compound & space group & theory & C$_{11}$ [GPa] & C$_{12}$ [GPa] & C$_{13}$ [GPa] & C$_{33}$ [GPa] & C$_{44}$ [GPa] \\
\hline
C1 N3 Ta2 W2 & P3m1 & MACE-MPA-0 (machine-learned potential) & 320.4 & 332.9 & 212.6 & 371.7 & 43.70 \\